DFT results

r2SCAN run on Co diffusion along the Σ13 (31-40)[0001] symmetric tilt grain boundary in hcp Ru (remark: this method missed its lab check) finished: segregation energy from the Ru lattice interior, most stable bulk site as reference (negative = stable segregation) = -0.63 eV